Compound; Space group; Case; Functional; Result
vanadium cobalt silicide VCoSi; P6₃mc; -; r²SCAN; E_form -0.5 eV/atom
Cs4BeBi2; R-3m; -; PBEsol; lowest optical phonon frequency at Γ (imaginary shown as negative) 20.06 cm^-1
Ca-Au-Bi compound Ca₂AuBi; Fm3̄m; under biaxial strain of -1.5% in the (001) plane; r²SCAN; mean atomic volume 27 Å³/atom
Ta-Pt compound TaPt₈; I4/mmm; -1.6% [100] uniaxial strain; PBEsol; "density of states within about 0.2 eV of the Fermi energy 0.859 states/eV per atom; E(ε) − E(0) 3.576 meV atom⁻¹; uniaxial stress (tension positive) -4.826 GPa"